First-principles data

formula, symmetry, system, method, remark, result
the gas-phase ligand exchange B(CH3)3 + SiH3N(CH3)2 → B(CH3)2(N(CH3)2) + SiH3CH3, -, -, PW6B95-D3(BJ)//ωB97X-D3(BJ), not checked against measurements, 298 K reaction enthalpy -82.9 kJ mol⁻¹
α-cristobalite SiO2(101) slab with single (Q3) silanols at a coverage of 4.9 nm⁻², -, "Si atom (in CH5O3Si; bonded to H, O and C, and to O of the surface) of the adsorbed product of the step O-SiH2Me* + O3 → O-SiHMe(OOOH)* (earlier: SiH3Me binds at O-H and loses H as H2), coverage 0.61 × 10¹⁴ cm⁻²", HSE06 ΔSCF on r²SCAN+rVV10 geometries, not checked against measurements; the product may have lower forms, core-level Si 2p3/2 binding-energy shift (relative to Si bonded to 3 H and C in gaseous SiH3Me) 0.86 eV
the gas-phase dissociative ionization e⁻ + Co(CO)2(NO)(NMe3) → Co(CO)2(NO) + NMe3⁺ + 2 e⁻, -, -, ωB97M-V//ωB97X-D3(BJ), not checked against measurements; spin-contaminated, thermochemical threshold at 0 K 8.82 eV
bare Co(0001) surface, -, "surface Co atom (bonded to 9 Co, and to C of the adsorbate; 0.1 Å above the adsorbate-free surface's top heavy atom; one of 3 alike) beside the adsorbed product of the step Mo(CO)6 → Mo(CO)5* + CO*, coverage 1.19 × 10¹⁴ cm⁻²", r²SCAN on r²SCAN+rVV10 geometries, the product may have lower forms, "Co Bader charge (ground state) 0.08 e; Co Bader charge (core-hole state, incl. hole charge) -0.03 e; ground-state spin moment localized on Co 1.63 μ_B; local spin moment of Co in the presence of the core hole 0.33 μ_B; highest minus lowest initial-state Co 2p3/2 core-level shift (CLS) among like atoms 0.05 eV"
AlN, -, "substitutional carbon impurity at the nitrogen site adjacent to a substitutional carbon impurity at the nitrogen site, charge +1, spin 1/2, about Cs symmetry, nucleus: Al with 3 N at 1.87 to 1.90 Å and 1 C at 2.04 Å, 2.04 Å from the atom with the most spin, mean of 2 alike", HSE06, this charge is never the stable one; the isotropic part lacks core polarization, ²⁷Al isotropic hyperfine coupling constant 67.4 MHz; ²⁷Al anisotropic hyperfine constant b (A∥ = a + 2b) 10.1 MHz
clean h-La2O3(0001) surface, -, "Si atom (in ClH2Si; bonded to 2 H and Cl, and to O of the surface) of reacted SiH2Cl2 (split into ClH2Si (on La and O) and Cl (on La)), coverage 0.83 × 10¹⁴ cm⁻²", r²SCAN on r²SCAN+rVV10 geometries, other products may be lower, Si Bader charge (ground state) 2.82 e
monoclinic HfO2, -, "missing hafnium atom adjacent to a substitutional silicon impurity at the hafnium site, charge -3, C1 symmetry, local vibrational mode: the 3rd highest of 3, mainly a stretch of O-Si", r2SCAN, may lie within the host's longitudinal optical band, fraction of the mode's kinetic energy on one O atom 1.66 Å from the defect Si atom 0.61; fractional contribution of the defect's silicon atom to the kinetic energy of the mode 0.21; fraction of the mode's kinetic energy on one O atom 1.71 Å from the defect Si atom 0.04; fraction of the mode's kinetic energy on one O atom 1.59 Å from the defect Si atom 0.02
Re, P63/mmc, "self-supporting film (orientation (0001), thickness 0.67 nm), conduction along [11-20] at 300 K, 3 atomic planes thick", PBEsol + non-self-consistent spin-orbit coupling on rescaled r²SCAN geometries, not checked against measurements, "ballistic conductance per unit width 14.4 G₀/nm; ballistic electrical conductance divided by cross-section area 1.68 ×10¹⁵ S/m²; conductance per unit cross section relative to bulk in the ballistic limit 1.72; conductivity ratio σ/σ_bulk assuming equal, constant relaxation times 1.75"
pristine Ru(0001), -, "band of the rock of CH3 bonded to N (the highest in wavenumber of 3 such; one mode per cell) at the reacting site before the step NMe2* → MeN=CH2* + H* (earlier: NMe2 is adsorbed alone), 1.0 nm² per periodic cell", r²SCAN+rVV10, not checked against measurements, "integrated IR absorption intensity per cell, polarised along the surface normal 3.6 km/mol"
aqueous reaction in which H2O2 oxidizes the germanium cluster model GeH(GeH3)(OH)-H at its Ge–H bond, -, "1 M etchant plus 3 more explicit water molecules, one-step oxidation channel, not the lowest channel identified", LC-ωPBE-D3(BJ)/SMD//B3LYP-D4, this method missed its lab check; ωB97M-V's barriers for Ge and SiGe are far above those from measured etch rates, Gibbs free energy barrier at 25 °C (largest rise from the reactants or any preceding minimum) 183.9 kJ mol⁻¹
monoclinic ZrO2, P21/c, "Ca on Zr's site next to a vacancy of O, in its lowest form at each charge", HSE06, not checked against measurements, "relaxation volume in charge state 0 4.7 Å^3; formation energy sensitivity to equibiaxial tensile strain in the (001) plane for the defect with charge 0, ∂E_form/∂ε -85 meV/%; strain derivative of the defect formation energy under uniaxial tension along [100], charge state 0 -33 meV/%"
reactant complex for gas-phase abstraction from InCl3 by GeH3 to give InCl2 and GeH3Cl, -, total electron spin 1/2, ωB97M-V//ωB97X-D3(BJ), not checked against measurements, enthalpy relative to the separated reactants at 298 K -40.2 kJ mol⁻¹
amorphous form of In2O3, -, "O atom (bonded to 3 In; 3.90 Å from the defect) at two interstitial H from a split H2 (charge 0; as one H on metal and a hydroxyl; the metals nearest to either H are In at 1.7 Å, In at 2.7 Å, In at 2.8 Å, In at 2.9 Å and In at 3.2 Å)", r2SCAN, such values missed their lab check; a learned potential made the glass; includes a lasting rearrangement of the glass, ¹⁷O NMR quadrupolar coupling parameter C_Q 6.12 MHz; η_Q 0.26
surface reaction TaBr5* → TaBr4* + Br* over Al-terminated Al3Ta(110) with a preadsorbed Br density of 7.2 per nm², -, slab cell with a surface area of 1.4 nm², harmonic transition-state theory on optB88-vdW//rev-vdW-DF2, "the same calculation in rev-vdW-DF2 missed its lab check on clean surfaces' barriers; the layer has a lower arrangement that the search missed; the surface itself rearranges; the layer rearranges into a higher form than its reference, and a lower one may exist; may include a further rebuilding of the surface; only an estimate, as no saddle converged; may be too fast, as any rise to the separated fragments isn't counted", "log10(s_r) at 300 °C, with s_r the reactive sticking coefficient without blocking by the layer -8.4"
"one zirconium atom on an unsupported 1T-HfSe2 monolayer with two selenium vacancies, one on each side, at the closest possible distance", -, -, rev-vdW-DF2 on r²SCAN+rVV10 geometries, the same calculation in r2SCAN+rVV10 missed its lab check; the empty opening is metastable, "adsorption energy at the most stable site, relative to the isolated atom (positive = bound) 5.35 eV; energy at the top of the pass-through barrier, relative to the atom far from the sheet -4.25 eV; energy relative to an adatom on the pristine sheet at its deepest site -0.22 eV; energy at the through-sheet saddle point with respect to an adatom on the defect-free sheet 0.88 eV"
bare buckled-dimer Ge(100)-p(2×2) + F (4.7 nm⁻²), -, "recoil ejection of GeF from the surface, 1.28 nm² cell, 0 K, one simulation of a 6.046 eV kick along the outward normal to the whole GeF unit, which is anchored by 3 Ge-Ge bonds and whose Ge sits 1.64 Å below the top atom", r²SCAN molecular dynamics, -, m(GeF) within the atomic spheres at t = 15.45 fs 0.00 μ_B; m(GeF) within the atomic spheres at t = 32.18 fs 0.00 μ_B; m(GeF) within the atomic spheres at t = 51.3 fs 0.00 μ_B; m(GeF) within the atomic spheres at t = 74.18 fs 0.00 μ_B; m(GeF) within the atomic spheres at t = 100.33 fs 0.00 μ_B; m(GeF) within the atomic spheres at t = 129.75 fs 0.00 μ_B